Calculated properties

* zinc-blende GaSb in #216, beryllium at the gallium position (Be_Ga), charge -1, Td symmetry: PBEsol at r2SCAN's lattice mean distance from Be to 4 Sb neighbours (for the defect's Be, 64-site cell, one k-point) 2.475 Å